{"compound": "BaOsFeO6", "space_group": "P-31m", "method": "r2SCAN", "remark": "doubtful: it includes the strain energy of another functional's geometry", "ΔHf [eV/atom]": -1.6}
{"compound": "SnIn₂Co₂Sb", "space_group": "R3m, #160", "method": "r2SCAN+rVV10", "ΔHf [eV/atom]": 0.0}
{"compound": "PtTa2Te6", "space_group": "C2/m", "method": "PET-MAD-S 1.6 (machine-learned potential)", "remark": "doubtful: it includes the strain energy of another functional's geometry", "ΔHf [eV/atom]": -0.4}
{"compound": "Ga₄CuMnSc₂", "space_group": "Amm2, #38", "method": "PBEsol", "ΔHf [eV/atom]": -0.5}
{"compound": "Ca2Au5Al2", "space_group": "P4/mmm", "method": "LDA", "ΔHf [eV/atom]": -0.6}
{"compound": "Mg3Cu2In2", "space_group": "R-3m", "method": "PBEsol", "ΔHf [eV/atom]": -0.1}
{"compound": "Ag₂SbGaSe₄", "space_group": "Ama2, #40", "method": "SevenNet-l3i5 (machine-learned potential)", "ΔHf [eV/atom]": -0.2}
{"compound": "Nb₃ZrSe₈", "space_group": "R-3m, #166", "method": "SevenNet-l3i5 (machine-learned potential)", "remark": "doubtful: it includes the strain energy of another functional's geometry", "ΔHf [eV/atom]": -0.9}
{"compound": "Ga₅NiTaTi", "space_group": "P4/mmm, #123", "method": "HSE06", "remark": "doubtful", "ΔHf [eV/atom]": -0.2}
{"compound": "CrTi2ZrN4", "space_group": "R3m", "method": "OFR2", "remark": "doubtful: it includes the strain energy of another functional's geometry", "ΔHf [eV/atom]": -1.6}
{"compound": "CaPd5AlGa", "space_group": "Cmcm", "method": "r2SCAN-L", "remark": "doubtful: it includes the strain energy of another functional's geometry", "ΔHf [eV/atom]": -0.7}
{"compound": "Cd₃MgS₄", "space_group": "I-42m, #121", "method": "r2SCAN", "ΔHf [eV/atom]": -1.0}
{"compound": "In₃Se₄", "space_group": "R-3m, #166", "method": "r2SCAN+D3(BJ)", "ΔHf [eV/atom]": -0.7}
{"compound": "Bi₄IrCo₃Ti₄", "space_group": "P-43m, #215", "method": "PET-OMat-S (machine-learned potential)", "ΔHf [eV/atom]": -0.3}
{"compound": "C₆H₁₄N₄O₄Te₂", "space_group": "P-1, #2", "method": "PBEsol+D3(BJ)", "remark": "doubtful: it includes the strain energy of another functional's geometry", "ΔHf [eV/atom]": -0.4}
{"compound": "CSe₂", "space_group": "P4₂/mnm, #136", "system": "relaxed from P42/mnm", "method": "r2SCAN", "remark": "doubtful: it includes the strain energy of another functional's geometry", "ΔHf [eV/atom]": 0.6}
{"compound": "PdPtGeSi", "space_group": "Pm, #6", "method": "AM05", "remark": "doubtful: it includes the strain energy of another functional's geometry", "ΔHf [eV/atom]": -0.6}
{"compound": "Zn5In2S8", "space_group": "I-4m2", "method": "HSE06", "ΔHf [eV/atom]": -0.8}
{"compound": "Bi₃InTl₂", "space_group": "P4/mmm, #123", "method": "optB88-vdW", "ΔHf [eV/atom]": 0.1}
{"compound": "Ru₄W₄Ta", "space_group": "I4/mmm, #139", "method": "HSE06", "ΔHf [eV/atom]": 0.0}
{"compound": "AuGaTe₂", "space_group": "R-3m, #166", "method": "PBEsol", "ΔHf [eV/atom]": -0.1}
{"compound": "Cu₅Ni₂Co", "space_group": "C2/m, #12", "method": "PBEsol", "ΔHf [eV/atom]": 0.1}
{"compound": "Mo₅AlTiTa", "space_group": "I4mm, #107", "method": "RPA@r2SCAN", "ΔHf [eV/atom]": -0.1}
{"compound": "Co₄IrTa", "space_group": "F-43m, #216", "method": "r2SCAN", "remark": "doubtful", "ΔHf [eV/atom]": -0.2}
{"compound": "MnRb₂I₆", "space_group": "Fm-3m, #225", "method": "HSE06", "remark": "doubtful: it includes the strain energy of another functional's geometry", "ΔHf [eV/atom]": -1.0}
{"compound": "Al₅Ga₂Sb₇", "space_group": "R3m, #160", "method": "vdW-DF2", "remark": "doubtful: it includes the strain energy of another functional's geometry", "ΔHf [eV/atom]": -0.3}
{"compound": "BaLaPt4", "space_group": "F-43m", "method": "PBEsol", "ΔHf [eV/atom]": -0.9}
{"compound": "Sr₂GeO₄", "space_group": "I4/mmm, #139", "method": "PBEsol", "ΔHf [eV/atom]": -2.6}
{"compound": "Ni₇SiAs₂", "space_group": "I4/mmm, #139", "method": "PBEsol", "ΔHf [eV/atom]": -0.4}
{"compound": "Tl₂Ti₆O", "space_group": "Fm-3m, #225", "method": "LDA", "remark": "doubtful: it includes the strain energy of another functional's geometry", "ΔHf [eV/atom]": -0.8}
{"compound": "SnZn₄Au₅", "space_group": "P4/mmm, #123", "method": "PBEsol", "ΔHf [eV/atom]": -0.2}
{"compound": "IrPdBaSi₂", "space_group": "I-4m2, #119", "method": "HSE06", "remark": "doubtful: it includes the strain energy of another functional's geometry", "ΔHf [eV/atom]": -0.8}